Simulation summary

Calculations on a Si atom (in H2ISi; bonded to 2 H and I, and to Cl of the surface) of reacted SiH2I2 (split into ClH2ISi (with Cl from the slab, with no bond to the surface) and I (on Ge)) on Cl-terminated Si0.5Ge0.5(100)-(2×1) (one Cl per dimer atom) (surface coverage 0.82 nm⁻²) with r2SCAN on r2SCAN+rVV10 geometries (remark: one random arrangement of the alloy; other products may be lower) yield a Si Bader charge (ground state) of 2.57 e, an atoms-in-molecules (AIM) charge on Si with the core vacancy present and its charge counted of 1.48 e and a Bader electrons gained by the adsorbate upon core-hole creation (overestimates the charge transfer) of 0.50.
With HSE06, we obtain for a substitutional In impurity at the Ga site complexed with a missing Ga atom (In(Ga)–v(Ga)) in wurtzite GaN (P6_3mc) (-2 charge state, S = 1/2, symmetry close to Cs) a summed spin population Σρ(Ga) of -0.01 electrons, a summed spin population Σρ(In) of -0.01 electrons and a summed spin population Σρ(N) of 1.02 electrons.
Calculations on an O atom (bonded to 1 In and 4 Zn; 3.39 Å from the defect) at interstitial H (charge -1; as a hydroxyl; nearest metals Zn at 2.3 Å, Zn at 2.3 Å, Zn at 2.5 Å, Zn at 2.6 Å and Zn at 2.8 Å) in amorphous phase of In-Ga-Zn-O with 2:1:3 cation stoichiometry with r²SCAN (remark: not checked against measurements; a learned potential made the glass; metals trap two of the electrons, and in HSE06 such forms are almost never as stable as charge +1; includes a lasting rearrangement of the glass; without the cell's charged background, about 0.2 eV higher per unit of positive charge; with the core hole its sign may differ) yield an O 1s binding energy shift without final-state effects, relative to the O average in the defect-free film of 0.44 eV and an O 1s binding energy shift without final-state effects, relative to the same atom in the absence of the defect of -0.33 eV.
With r2SCAN+rVV10, we obtain for a top Mg atom (originally bonded to 5 F) carrying 1 dmae (the surface has 1 F fewer; dmae = 2-dimethylaminoethoxide) on MgF2(110) facet (A = 1.58 nm² per surface cell) an atomic charge of Mg from Bader analysis of 1.79 e, a total Bader charge on the ligands of -0.83 e, an outward relaxation of the Mg atom of 0.23 Å, a shortest Mg-surface bond distance, d_min of 1.99 Å and a Nb(Mg–surface), remaining of 5.
Calculations on an adatom of Ag on free-standing monolayer 1T-HfS2 with r2SCAN+rVV10 (remark: a shallow level, mostly set by the cell's size; depends on the cell's size; such values missed their lab check) yield a (+/0) donor level above the valence band of 1.40 eV, a (+/0) donor level below the conduction band of 0.23 eV and a (+1/0) charge transition level relative to the vacuum level of -5.31 eV.
Calculations on a Zn atom (neighbours O at 1.98, 1.99, 2.01 and 2.18 Å; nearest metal Ga at 2.88 Å) in amorphous phase of In-Ga-Zn-O with 1:3:2 cation stoichiometry (sample 8, generated by quenching, no defect introduced) with r²SCAN (remark: not checked against measurements; a learned potential made the glass) yield a Zn 1s binding energy shift without final-state effects, relative to the Zn average in the defect-free film of 0.26 eV.
With DD-PBE0 on HSE06 geometries, we obtain for Hf on Si's site next to Mg on Si's site in α-quartz SiO2 (P3221) (charge -1, spin 1/2, about C1 symmetry, nucleus: O with 1 Si at 1.58 Å and 1 Mg at 1.88 Å, 2.41 Å from the atom with the most spin) (remark: HSE06, which gave the structure, may spread the hole too far) an isotropic hyperfine interaction with the oxygen-17 nucleus of -43.5 MHz, a ¹⁷O dipolar hyperfine coupling T (A∥ = a_iso + 2T) of -20.6 MHz, a quadrupolar coupling constant χ of oxygen-17 of 1.80 MHz and a spin-up minus spin-down electron count in the atom's Voronoi cell of 0.114 electrons.
Calculations on a top Sn atom (originally bonded to 5 O and 1 F) carrying 4 C2H5 (the surface has 4 F fewer) on fluorinated (110) surface of rutile SnO2 bearing 9.3 F atoms per nm² (A = 1.29 nm² per surface cell) with r2SCAN+rVV10 (remark: a state may be metastable; sensitive to the slab's thickness) yield an atomic charge of Sn from Bader analysis of 1.54 e, a total Bader charge on the ligands of -1.34 e, an outward relaxation of the Sn atom of 3.90 Å and a Nb(Sn–surface), remaining of 0.
With r2SCAN on r2SCAN+rVV10 geometries, we obtain for an O atom (bonded to H and P; donating an H bond to O; one of 2 alike) of intact adsorbed BuPO3H2 on hydroxylated monoclinic ZrO2(-111), with 4.5 bridging OH per nm² (coverage 0.75 per nm²) (remark: at best metastable, as a reacted form is lower) an O Bader charge (ground state) of -1.49 e, an atoms-in-molecules (AIM) charge on O with the core vacancy present and its charge counted of -0.85 e and a Bader electrons gained by the adsorbate upon core-hole creation (overestimates the charge transfer) of 0.16.
With r2SCAN molecular dynamics, we obtain for a lattice Sb atom given an initial recoil energy in Sb2Te3 (tetradymite structure, recoiling atom with 6 Te bonds, 140-atom supercell, 0 K, at the r2SCAN+rVV10 lattice, PKA moving along [-1 0.13 0.87 0.07], 18° from the nearest bond, trajectory line 0.9 Å from the Te atom 2.8 Å ahead, single trajectory, PKA energy 32.6 eV) a displacement of the primary knock-on atom from its lattice site at 7.58 fs of 0.54 Å, a displacement of the primary knock-on atom from its lattice site at 10.78 fs of 0.77 Å, a displacement of the primary knock-on atom from its lattice site at 15.81 fs of 1.10 Å, a displacement of the primary knock-on atom from its lattice site at 23.96 fs of 1.52 Å, a displacement of the primary knock-on atom from its lattice site at 33.9 fs of 1.83 Å and a displacement of the primary knock-on atom from its lattice site at 50.28 fs of 2.25 Å.
With HSE06-D3(BJ)//r2SCAN+rVV10 with a ωB97M-V cluster correction, we obtain for the etch step (*Si)3CF + HF(g) → (*Si)2CHF + *SiF (HF breaking the C-Si back bond) on 4H-SiC(000-1) surface with each topmost C atom terminated by one F atom (0.98 nm² slab model) (remark: r2SCAN+rVV10 missed its lab check on barriers; on the hexagonally stacked one of this polytype's two terraces; other bonds change too) a forward barrier from the adsorbed state of 3.26 eV, a transition-state energy relative to the separated reactants of 3.19 eV, an activation energy of the reverse reaction of 0.59 eV and an Ea,overall (largest value of later-state energy minus earlier-state energy) of 3.26 eV.
With BEEF-vdW on rescaled rev-vdW-DF2 geometries, we obtain for Zr_Co in CoSi2(110) (Co/Si-terminated, site depth 3.8 Å) (zirconium relaxes away from the ideal site) (remark: the same calculation in rev-vdW-DF2 missed its lab check on pure metals) a Zr-for-Co substitutional energy E_subst (reference states: pure solid Zr, pure ferromagnetic solid Co) of 1.97 eV.
With r2SCAN+rVV10 on rev-vdW-DF2 geometries, we obtain for an ordered monolayer of the phosphonic acid C12H24F3O3P (R-PO(OH)2 → RPO3H* + ½ H2, R = 12,12,12-trifluorododecyl) on clean nickel (111) surface (remark: this kind of calculation missed its lab check) a SAM packing density with the lowest energy per adsorbate (3.21 vs 3.85 vs 4.81) of 3.21 molecules/nm².
Calculations on the recoil ejection of F from the surface of pristine Si(100) in the p(2×2) buckled-dimer reconstruction after an uptake of 16.9 F atoms nm⁻² (outermost F coordinated to 1 Si of the surface, kicked straight out along the normal, lateral cell area 1.18 nm², 0 K) with r²SCAN yield a pre-recoil F–Si bond distance between the kicked species and the surface of 1.59 Å and a net Bader charge of the kicked fluorine atom prior to recoil of -0.83 e.
With r2SCAN with semicore states, we obtain for an O atom (bonded to 1 In and 2 Ga at 1.84 to 2.12 Å) in amorphous In-Ga-O with In:Ga = 1:2 (sample 5, generated by quenching, no defect introduced) (remark: such values missed their lab check; a learned potential made the glass) a nuclear quadrupole coupling constant C_Q of ¹⁷O of 5.01 MHz.
Calculations on a substitutional fluorine impurity (F_O) in low-density (5.24 g cm⁻³) amorphous InGaZnO4 (at an O site with original bond lengths of 1.86 and 1.89 Å (Zn–O) and 2.05 Å (In–O)) with r²SCAN (remark: a learned potential made the glass; not checked against measurements; one site in one model) yield a Fermi level, counted upwards from the conduction band minimum, at which the ion takes two electrons and parts into a neutral O vacancy and a distant ion (charge +1) of 0.44 eV.
Calculations on the band of the O-H stretch of OH bonded to two Hf (one mode per cell) at the reacting site after the step O-MoF5* + H2O → O-MoF4(OH)* + HF (earlier: MoF6 binds at O-H and loses F as HF) on hydroxylated monoclinic HfO2(-111), with 2.3 terminal OH and 2.3 bridging OH per nm² (1.3 nm² cell) with PBEsol (remark: other bonds also changed, which the equation doesn't show; the product may have lower forms) yield a mean bond length ⟨r⟩ of the stretching bonds of 0.969 Å.
Calculations on an N atom (bonded to 2 C, and to Al of the surface) of intact adsorbed pyridine on Al2O3(1-102) (α phase, clean surface) (surface coverage 0.82 nm⁻²) with r2SCAN+rVV10 yield a min. N-C bond distance of 1.33 Å, a longest N–C bond of 1.34 Å, a r(N_ads–Al_surf) of 2.00 Å and a Δz above the uppermost heavy atom of the adsorbate-free surface of 1.6 Å.
Calculations on a substitutional Zr impurity at the Ta site (Zr(Ta)) in TaN (P-62m) (lowest-energy inequivalent site) with r²SCAN (remark: not checked against measurements; may not be converged with the cell's size) yield a Zr impurity formation energy, referenced to bulk Zr and bulk Ta of -1.45 eV.
Calculations on an O atom (bonded to 1 Ga at 1.85 Å and 2 Al at 1.85 to 1.89 Å; 2.9 Å from the defect's centre; 0.9 Å into the amorphous Al2O3 from the interface at the Ga face (0001) of Al0.25Ga0.75N) at an N vacancy with added F (charge +2; 1.4 Å into the Al0.25Ga0.75N from the interface at the Ga face (0001) of Al0.25Ga0.75N) in a stack of Al2O3 on (0001) Al0.25Ga0.75N with PBEsol ΔSCF on HSE06 geometries (remark: atoms' shifts narrowly missed their lab check; one small model of the interface; the glass has partly ordered) yield an O 1s BE shift vs. the same atom without the defect of 1.08 eV, an initial-state component of the O 1s CLS vs. the same atom in the defect-free cell of 1.17 eV and a contribution of final-state screening to the oxygen 1s XPS shift compared with the same atom without the defect of -0.09 eV.
Calculations on a single Hf adatom at a close-packed step on vicinal Cu(100) with r2SCAN+rVV10 (remark: this method missed its lab check on metal adatoms; the adatom is metastable, as it's lower once it enters or rearranges the surface) yield an adatom adsorption energy at the lower step edge, referenced to the isolated atom (negative if bound) of -5.648 eV.
With r²SCAN, we obtain for Sn at the Σ5 symmetric tilt grain boundary on the (310) plane with [001] tilt axis in fcc Ir (solute concentration at the boundary of 1 atom/0.94 nm²) (remark: only its sign was checked against measurements) a Rice-Wang change in work of separation per solute atom, solute at its most stable site on either fracture surface (negative if embrittling) of -1.98 eV and an areal change in separation energy caused by the solute, for the most favorable site on either fracture surface of -0.34 J/m2.
Calculations on the first transition state in the aqueous cleavage of the B-O bond of B(OH)2-OPO(OH)2 (a cluster model of borophosphosilicate glass) by H3PO4 (3 further explicit waters, etchant at 1 mol/L, associative path; at this point: B-O forms and 2 H transfers) with B3LYP-D4/C-PCM yield a B–O distance to the leaving group of 1.416 Å, an abs(ν_imag) of 202 cm⁻¹, a bond-forming B–O distance of 1.991 Å and a ∠(incoming group···central atom–leaving group) of 102 °.
Calculations on scission of surface-bound CHCCHCH(O)CC into surface-bound CHCCHCHO and C2 on Rh(100) with harmonic transition-state theory on r2SCAN+rVV10//rev-vdW-DF2 (remark: the same calculation in rev-vdW-DF2 missed its lab check on barriers; the saddle has no imaginary mode on a rigid slab) yield a log10(k1/s⁻¹), forward step, T = 200 °C of 3.5, a log10(k1/s⁻¹), forward step, T = 300 °C of 5.3, a log10(k1/s⁻¹), forward step, T = 400 °C of 6.6 and a log10 of the reverse rate coefficient in s⁻¹ per surface site at 300 °C, for unit coverages of the reacting species of 3.7.